Relaxed structures from a DFT study of N on As's site at the Ga core of the 90° Shockley partial in GaAs (F-43m)

They can include metastable forms and reference structures, such as a clean host or a free molecule. Learned potentials proposed many of the starting structures, and made any amorphous part.

The defect in the dipole's cell (As287Ga288N, charge +2), relaxed in r2SCAN:
576
Lattice="19.6274 -19.6999 0.0151 21.968 19.6999 -0.0305 0 0 16.0337" pbc="T T T"
As 15.676 -13.522 0.013
Ga 17.996 -12.701 0.009
As 10.979 -10.233 0.029
As 17.967 -10.242 0.013
Ga 13.3 -9.369 0.028
Ga 20.287 -9.429 0.007
As 20.326 -6.972 0.012
As 27.207 -7.009 0.006
As 13.331 -6.873 0.035
Ga 22.644 -6.152 0.006
Ga 29.507 -6.209 0.022
Ga 8.595 -6.121 0.016
Ga 15.699 -6.132 0.018
As 29.563 -3.751 0.014
As 8.501 -3.661 0.013
As 15.84 -3.678 0.011
As 22.766 -3.693 0.007
Ga 3.798 -2.884 0.001
Ga 18.196 -2.86 0.015
Ga 25.088 -2.869 -0.003
As 3.386 -0.433 -0.002
Ga 20.825 0.424 0.013
As 35.442 2.83 0.002
As 21.138 2.869 0.005
Ga 23.474 3.705 -0.001
Ga 37.75 3.719 -0.016
Ga 16.681 3.771 -0.004
As 30.603 6.112 0.032
As 16.722 6.197 0.005
As 23.583 6.16 0.001
Ga 19.017 6.997 -0.001
Ga 25.914 6.974 0.003
Ga 32.938 6.97 0.003
As 12.138 9.405 -0.011
As 19.027 9.44 0.004
As 25.948 9.436 -0.001
Ga 14.435 10.202 0.027
Ga 21.324 10.263 -0.006
Ga 28.273 10.259 0.01
As 21.277 12.717 -0.011
As 28.246 12.725 -0.006
Ga 16.688 13.462 -0.009
Ga 23.579 13.535 -0.015
As 23.462 15.991 -0.028
Ga 18.845 16.799 -0.024
As 18.482 -0.413 0.052
Ga 14.043 0.638 0.138
Ga 30.588 3.623 0.086
As 14.405 12.64 0.069
Ga 31.873 -3.02 0.216
Ga 11.688 0.821 0.646
As 32.428 -0.628 0.723
As 34.721 -0.619 1.738
As 28.79 -0.479 1.949
Ga 24.327 0.425 1.936
As 11.005 2.857 1.855
Ga 6.47 3.77 1.916
As 16.976 -16.812 2.007
Ga 19.276 -15.978 2.006
As 19.165 -13.527 2.009
As 26.043 -13.501 1.983
Ga 14.466 -12.732 2.017
Ga 21.467 -12.706 2.002
As 21.438 -10.255 2.007
As 28.318 -10.295 2
As 14.464 -10.244 2.018
Ga 30.619 -9.518 2.003
Ga 9.82 -9.368 2.037
Ga 16.8 -9.423 2.02
Ga 23.74 -9.432 2.006
As 30.607 -7.092 2.01
As 16.841 -6.955 2.031
As 23.771 -6.982 2.008
As 9.828 -6.861 2.029
Ga 26.079 -6.184 2.004
Ga 19.18 -6.149 2.018
Ga 12.15 -5.944 2.022
As 5.006 -3.693 2.02
As 19.308 -3.689 2.028
As 26.17 -3.727 2.001
As 12.219 -3.386 1.96
Ga 35.104 -3.039 2.007
Ga 21.646 -2.859 2.008
Ga 28.472 -2.937 2.014
Ga 14.681 -2.797 1.975
As 6.876 -0.431 1.975
As 21.968 -0.412 1.992
Ga 4.502 0.43 1.983
Ga 39.262 0.434 1.965
As 4.222 2.882 1.978
As 17.701 2.869 2.015
As 24.64 2.872 1.99
Ga 34.152 3.58 2.007
Ga 20.017 3.695 2.013
Ga 27.013 3.672 1.999
Ga 13.239 3.8 1.984
As 20.125 6.149 2.006
As 27.093 6.143 2.001
As 34.1 6.083 1.996
As 13.274 6.217 1.998
Ga 8.719 6.968 1.959
Ga 15.58 6.976 2.014
Ga 22.436 6.982 2.005
Ga 29.44 6.952 2.042
As 15.581 9.41 2.027
As 22.47 9.439 2.002
As 29.468 9.445 2.016
Ga 17.872 10.235 2.01
Ga 24.785 10.262 2.002
As 17.829 12.683 2.007
As 24.753 12.722 1.994
Ga 20.114 13.52 1.995
Ga 27.069 13.547 2.003
As 20 15.975 1.981
Ga 22.277 16.814 1.974
As 21.952 19.273 1.971
Ga 32.891 -6.309 2.116
Ga 7.342 -2.885 2.086
As 15.034 -0.376 2.114
Ga 17.39 0.426 2.078
As 31.708 2.773 2.137
As 32.853 -3.877 2.24
Ga 31.033 0.396 2.453
As 38.067 -0.43 3.906
Ga 27.645 0.403 3.903
Ga 35.683 0.418 3.875
Ga 9.937 3.668 3.918
As 9.866 6.126 3.95
As 20.433 -16.82 4.008
Ga 22.716 -15.98 4.004
As 15.671 -13.533 4.014
As 22.612 -13.536 4.007
Ga 17.993 -12.711 4.012
Ga 24.899 -12.715 4
As 17.97 -10.253 4.016
As 24.867 -10.275 4.006
As 10.981 -10.25 4.029
Ga 27.167 -9.494 3.999
Ga 13.299 -9.371 4.01
Ga 20.288 -9.436 4.012
As 27.164 -7.06 4.007
As 20.329 -6.98 4.015
As 13.326 -6.87 4.003
Ga 29.47 -6.341 4.013
Ga 22.642 -6.154 4.009
Ga 15.685 -6.088 4.03
Ga 8.689 -5.943 4.032
As 29.461 -3.926 4.002
As 36.233 -3.773 4.03
As 22.764 -3.7 4.007
As 15.768 -3.621 4.043
As 8.788 -3.407 4.03
Ga 3.778 -2.896 4.013
Ga 25.079 -2.882 4
Ga 18.156 -2.848 4.026
As 3.433 -0.434 3.995
As 25.347 -0.428 3.974
Ga 1.109 0.426 3.986
Ga 20.854 0.424 4.018
Ga 7.444 0.656 4.009
As 14.234 2.793 3.973
As 28.151 2.827 4.025
As 21.154 2.871 4.008
As 35.412 2.861 3.994
As 7.587 3.029 3.971
Ga 16.547 3.648 4.011
Ga 23.491 3.703 3.998
Ga 37.747 3.707 3.974
As 16.668 6.112 4.016
As 23.6 6.165 4.002
Ga 18.973 6.947 4.008
Ga 12.142 6.992 4
Ga 25.932 6.991 4.003
Ga 32.939 6.952 4.009
As 12.125 9.419 4.009
As 19.007 9.402 4.008
As 25.977 9.464 4.001
Ga 14.437 10.181 4.039
Ga 21.306 10.242 4.005
Ga 28.309 10.313 4.012
As 21.267 12.7 3.999
As 28.322 12.807 4
Ga 16.685 13.475 4.019
Ga 23.568 13.524 3.995
As 23.449 15.981 3.982
Ga 18.846 16.816 3.977
Ga 11.45 -2.311 4.074
As 18.49 -0.404 4.076
Ga 13.711 0.293 4.089
Ga 30.57 3.614 4.132
As 30.597 6.102 4.073
As 14.419 12.611 4.079
Ga 31.669 -3.048 4.244
N 11.897 -0.441 4.314
As 31.151 -0.643 4.77
As 28.849 -0.628 5.762
Ga 11.146 0.413 5.774
As 34.771 -0.481 5.923
Ga 39.236 0.425 5.919
As 11.018 2.854 5.939
As 21.964 19.283 5.949
As 16.955 -16.818 6.01
Ga 19.264 -15.988 6.011
As 19.155 -13.535 6.018
As 26.05 -13.496 6.012
Ga 14.503 -12.691 6.018
Ga 21.46 -12.716 6.015
As 21.429 -10.263 6.017
As 28.321 -10.291 5.996
As 14.481 -10.22 6.009
Ga 30.615 -9.493 6.029
Ga 9.816 -9.385 6.03
Ga 16.814 -9.415 6.016
Ga 23.731 -9.442 6.008
As 30.605 -7.064 6.039
As 16.855 -6.955 6.015
As 23.757 -6.996 6.014
As 9.826 -6.888 6.027
Ga 26.064 -6.213 6.012
Ga 19.19 -6.148 6.018
Ga 12.17 -6.043 6.019
As 26.13 -3.767 6.012
As 5.004 -3.698 6.011
As 19.318 -3.694 6.013
Ga 28.427 -3.033 5.986
Ga 7.336 -2.89 5.961
Ga 21.655 -2.863 6.011
Ga 35.076 -2.946 6.016
As 6.857 -0.43 6.048
As 21.975 -0.417 6.012
Ga 4.503 0.434 6
Ga 24.3 0.435 5.995
As 4.233 2.886 5.993
As 17.692 2.864 6.015
As 24.622 2.88 6.009
Ga 20.014 3.69 6.006
Ga 26.978 3.698 6.001
Ga 34.231 3.696 6.036
Ga 6.483 3.775 6.031
Ga 13.291 3.753 5.981
As 20.124 6.147 6.01
As 13.27 6.182 5.999
As 27.079 6.16 6.014
As 34.152 6.16 6.011
Ga 8.728 6.967 5.959
Ga 15.574 6.965 6.021
Ga 22.438 6.976 6.004
Ga 29.422 6.974 6.049
As 15.579 9.402 6.04
As 22.472 9.434 6.006
As 29.458 9.454 6.023
Ga 17.874 10.221 6.012
Ga 24.787 10.256 6.004
As 17.839 12.666 6.01
As 24.753 12.717 5.997
Ga 20.116 13.528 6.001
Ga 27.07 13.541 5.994
As 20.003 15.986 5.986
Ga 22.283 16.823 5.984
Ga 32.899 -6.297 6.093
As 12.259 -3.546 6.059
Ga 14.664 -2.773 6.107
Ga 17.305 0.428 6.07
As 32.866 -3.863 6.173
As 14.9 -0.32 6.169
As 31.907 2.826 6.15
Ga 32.546 0.442 6.458
As 10.187 -0.474 7.806
As 25.505 -0.426 7.935
Ga 27.898 0.415 7.896
Ga 35.922 0.394 7.877
As 20.43 -16.82 8.013
Ga 22.715 -15.986 8.018
As 15.674 -13.522 8.026
As 22.621 -13.534 8.015
Ga 17.995 -12.702 8.025
Ga 24.9 -12.674 8.01
As 10.979 -10.244 8.039
As 17.966 -10.243 8.025
As 24.88 -10.236 8.012
Ga 27.19 -9.455 8
Ga 13.311 -9.409 8.02
Ga 20.286 -9.429 8.022
As 20.326 -6.972 8.026
As 27.206 -7.006 8.015
As 13.354 -6.933 8.002
Ga 22.643 -6.151 8.02
Ga 29.507 -6.208 8.035
Ga 8.594 -6.138 8.04
Ga 15.707 -6.143 8.027
As 29.562 -3.75 8.029
As 36.226 -3.795 8.003
As 8.504 -3.681 8.029
As 15.857 -3.688 8.036
As 22.766 -3.693 8.018
Ga 3.815 -2.873 8.024
Ga 10.844 -2.868 7.987
Ga 18.209 -2.865 8.028
Ga 25.087 -2.869 8.011
As 3.48 -0.414 8.038
As 18.526 -0.421 8.011
As 38.218 -0.435 7.955
Ga 1.115 0.425 7.999
Ga 20.851 0.424 7.999
Ga 7.922 0.48 8.049
As 35.442 2.831 8.017
As 7.643 2.92 7.995
As 21.143 2.87 8.012
As 28.186 2.855 7.982
As 14.377 3.001 8.021
Ga 9.91 3.745 7.958
Ga 23.476 3.706 8.01
Ga 37.75 3.72 7.999
Ga 16.66 3.755 8.026
As 30.601 6.107 8.047
As 9.866 6.177 7.958
As 16.72 6.187 8.027
As 23.584 6.161 8.014
Ga 12.153 6.987 8.003
Ga 19.014 6.994 8.018
Ga 25.914 6.973 8.019
Ga 32.936 6.964 8.016
As 12.138 9.411 8.007
As 19.028 9.439 8.02
As 25.947 9.435 8.015
Ga 14.436 10.205 8.045
Ga 21.326 10.266 8.011
Ga 28.271 10.255 8.028
As 21.283 12.722 8.005
As 28.244 12.72 8.011
Ga 16.689 13.464 8.007
Ga 23.586 13.543 8.002
As 23.476 16.002 7.988
Ga 18.846 16.8 7.993
Ga 30.586 3.62 8.101
As 14.406 12.642 8.086
Ga 31.871 -3.02 8.232
Ga 13.909 0.615 8.281
As 32.424 -0.628 8.739
Ga 11.693 0.592 9.393
As 34.718 -0.616 9.753
As 12.262 -3.601 9.926
Ga 24.332 0.423 9.948
As 10.995 2.911 9.942
As 16.977 -16.807 10.022
Ga 19.279 -15.977 10.021
As 19.166 -13.525 10.024
As 26.047 -13.493 9.996
Ga 14.466 -12.736 10.034
Ga 21.469 -12.706 10.019
As 14.463 -10.253 10.033
As 21.437 -10.254 10.023
As 28.315 -10.272 10.002
Ga 30.62 -9.507 10.02
Ga 16.8 -9.432 10.035
Ga 23.74 -9.43 10.02
As 30.607 -7.083 10.026
As 16.844 -6.966 10.043
As 23.769 -6.98 10.023
As 9.829 -6.903 10.041
Ga 19.181 -6.152 10.033
Ga 26.078 -6.184 10.017
Ga 12.183 -6.078 9.988
As 5.024 -3.673 10.04
As 19.318 -3.693 10.041
As 26.168 -3.726 10.016
Ga 35.103 -3.035 10.023
Ga 21.654 -2.859 10.024
Ga 28.47 -2.937 10.03
Ga 14.703 -2.815 10.011
As 28.783 -0.479 9.967
As 21.978 -0.412 9.996
Ga 4.633 0.433 10.044
Ga 17.518 0.417 10.049
Ga 39.272 0.439 9.969
As 4.235 2.878 10.001
As 17.733 2.871 10.026
As 24.641 2.87 10.003
Ga 34.15 3.579 10.023
Ga 20.035 3.702 10.023
Ga 27.012 3.668 10.014
Ga 6.477 3.777 9.978
Ga 13.231 3.829 9.992
As 27.089 6.137 10.017
As 34.098 6.08 10.011
As 13.282 6.242 10.024
As 20.136 6.156 10.022
Ga 8.713 6.998 9.957
Ga 15.588 6.99 10.03
Ga 22.444 6.988 10.02
As 15.588 9.422 10.044
As 22.475 9.446 10.018
As 29.462 9.429 10.032
Ga 17.878 10.243 10.025
Ga 24.789 10.269 10.018
As 17.834 12.69 10.023
As 24.761 12.732 10.011
Ga 20.119 13.526 10.011
Ga 27.078 13.562 10.017
As 20.005 15.98 9.996
Ga 22.284 16.819 9.989
As 21.966 19.278 9.966
Ga 9.815 -9.396 10.051
Ga 32.892 -6.303 10.132
Ga 7.345 -2.807 10.066
As 15.226 -0.402 10.069
As 7.015 -0.345 10.146
Ga 29.436 6.941 10.058
As 31.705 2.772 10.154
As 32.853 -3.873 10.257
Ga 31.028 0.396 10.47
As 11.808 -0.393 11.677
As 38.072 -0.426 11.912
Ga 27.639 0.401 11.924
Ga 35.686 0.42 11.888
Ga 9.86 3.812 11.947
As 20.431 -16.818 12.023
Ga 22.717 -15.983 12.021
As 15.669 -13.527 12.037
As 22.615 -13.537 12.022
Ga 17.993 -12.71 12.029
Ga 24.902 -12.709 12.015
As 10.981 -10.261 12.048
As 17.968 -10.252 12.035
As 24.865 -10.269 12.022
Ga 27.165 -9.487 12.012
Ga 13.304 -9.39 12.037
Ga 20.287 -9.435 12.03
As 27.163 -7.054 12.023
As 20.326 -6.978 12.035
As 13.328 -6.902 12.028
Ga 29.47 -6.338 12.03
Ga 22.642 -6.153 12.028
Ga 15.686 -6.117 12.045
Ga 8.67 -6.008 12.046
As 29.46 -3.923 12.019
As 36.236 -3.767 12.046
As 22.764 -3.698 12.028
As 8.697 -3.492 12.045
Ga 3.777 -2.879 12.026
Ga 18.177 -2.852 12.043
Ga 25.079 -2.883 12.02
Ga 11.188 -2.771 11.964
As 3.425 -0.424 11.988
As 25.337 -0.427 11.997
Ga 1.11 0.428 11.985
Ga 20.895 0.422 12.036
As 28.147 2.825 12.043
As 14.307 2.878 11.975
As 21.168 2.873 12.021
As 35.412 2.864 12.01
As 7.573 3.016 11.991
Ga 16.604 3.693 12.021
Ga 23.498 3.703 12.014
Ga 37.746 3.712 11.991
As 16.693 6.143 12.031
As 9.857 6.235 11.96
As 23.602 6.164 12.018
Ga 32.937 6.945 12.027
Ga 12.146 7.026 12.02
Ga 18.993 6.966 12.024
Ga 25.931 6.987 12.019
As 12.135 9.447 12.027
As 19.016 9.416 12.024
As 25.972 9.457 12.018
Ga 21.314 10.251 12.022
Ga 28.301 10.297 12.027
As 21.272 12.707 12.015
As 28.306 12.784 12.016
Ga 16.69 13.483 12.034
Ga 23.572 13.53 12.011
As 23.452 15.986 11.997
Ga 18.849 16.821 11.991
As 15.793 -3.651 12.055
As 18.553 -0.412 12.082
Ga 14.095 0.413 12.055
Ga 30.568 3.61 12.15
As 30.595 6.097 12.09
Ga 14.445 10.198 12.055
As 14.425 12.624 12.096
Ga 8.033 0.625 12.218
Ga 31.668 -3.045 12.261
As 31.15 -0.64 12.788
Ga 10.269 0.6 13.238
As 28.848 -0.628 13.781
As 34.776 -0.479 13.938
Ga 39.23 0.425 13.928
As 10.954 2.9 13.919
As 21.951 19.283 13.948
As 16.951 -16.818 14.027
Ga 19.26 -15.987 14.025
As 19.155 -13.534 14.035
As 26.041 -13.491 14.031
Ga 14.501 -12.682 14.047
Ga 21.461 -12.714 14.028
As 21.43 -10.262 14.035
As 28.315 -10.266 14.021
As 14.475 -10.207 14.05
Ga 30.616 -9.486 14.049
Ga 9.816 -9.393 14.049
Ga 16.813 -9.416 14.04
Ga 23.732 -9.442 14.027
As 16.851 -6.957 14.042
As 23.757 -6.995 14.034
As 9.828 -6.898 14.048
Ga 26.066 -6.216 14.033
Ga 12.174 -6.051 14.049
Ga 19.187 -6.147 14.041
As 26.131 -3.768 14.033
As 4.996 -3.703 14.023
As 19.32 -3.691 14.04
Ga 28.427 -3.033 14.006
Ga 21.656 -2.861 14.034
Ga 35.078 -2.943 14.033
Ga 7.298 -2.815 14.02
As 6.716 -0.399 14.014
Ga 4.44 0.427 14.019
Ga 24.295 0.435 14.026
As 4.22 2.886 14.011
As 17.718 2.87 14.027
As 24.62 2.879 14.03
Ga 13.245 3.726 13.977
Ga 20.034 3.694 14.022
Ga 26.977 3.696 14.021
Ga 6.473 3.779 14.005
As 13.265 6.168 14.005
As 20.133 6.15 14.027
As 27.078 6.158 14.032
As 34.152 6.162 14.032
Ga 8.71 7 13.978
Ga 15.566 6.963 14.033
Ga 22.444 6.977 14.022
As 22.473 9.435 14.024
As 29.457 9.45 14.04
Ga 17.874 10.221 14.028
Ga 24.787 10.255 14.021
As 17.839 12.666 14.026
As 24.75 12.715 14.014
Ga 20.115 13.527 14.017
Ga 27.065 13.54 14.012
As 20 15.985 14.002
Ga 22.279 16.823 13.998
As 30.606 -7.058 14.057
Ga 32.901 -6.293 14.11
As 12.238 -3.561 14.058
Ga 14.661 -2.804 14.081
As 21.967 -0.413 14.055
Ga 17.392 0.425 14.077
Ga 34.232 3.697 14.054
Ga 29.421 6.972 14.066
As 15.578 9.402 14.056
As 32.868 -3.859 14.19
As 15.022 -0.36 14.154
As 31.908 2.826 14.168
Ga 32.549 0.443 14.475
As 10.074 -0.448 15.519
Ga 27.899 0.417 15.916
Ga 35.925 0.393 15.895
Ga 9.879 3.778 15.926
As 20.418 -16.821 16.031
Ga 22.702 -15.982 16.02
As 22.616 -13.531 16.033
Ga 24.897 -12.674 16.023
As 24.879 -10.236 16.034
Ga 27.19 -9.458 16.032
As 36.226 -3.796 16.02
Ga 10.821 -2.785 15.963
As 25.505 -0.426 15.96
As 38.222 -0.435 15.973
Ga 1.056 0.42 16.02
Ga 7.841 0.463 15.968
As 7.624 2.915 15.983
As 28.187 2.857 16.001
As 14.395 3.035 16.016
As 9.853 6.2 15.977
Ga 12.152 6.978 16.009
